First-principles data

MnUO4(CO3) in P2 was studied in r²SCAN+rVV10 (remark: the magnetic order is undecided), where its site magnetic moment (max.) equals 2.54 Bohr magnetons, its magnetisation μ0M equals 0.09 T and its energy gain of the FM state over the most stable alternative spin configuration equals -1 meV per magnetic atom.